According to r2SCAN meta-GGA, CsB3O5 (P212121) has an energy separation ΔE to the next valence band of 0.00 eV. According to r²SCAN+rVV10, LaS₆Sb₃ (P2₁/m, no. 11) has an energy separation ΔE to the next valence band of 0.21 eV. According to r²SCAN+rVV10, CsRbGeO2Se (C2/m) has an energy separation ΔE to the next valence band of 0.01 eV. According to r2SCAN meta-GGA, Na₂O₄Pd₃ (Immm, no. 71) has an energy separation ΔE to the next valence band of 0.73 eV. At the r²SCAN+rVV10 level, C₁₂H₁₂FN₅O₃ (P-1, no. 2) shows an energy separation ΔE to the next valence band of 0.06 eV. According to r²SCAN+rVV10, C14H10Cl2N2O (P-1) has an energy separation ΔE to the next valence band of 0.10 eV. At the r²SCAN+rVV10 level, Br₆Cd₂KNa (R3, no. 146) shows an energy separation ΔE to the next valence band of 0.00 eV. According to r2SCAN meta-GGA, ClO₃Rb (R3m, no. 160) has an energy separation ΔE to the next valence band of 0.27 eV.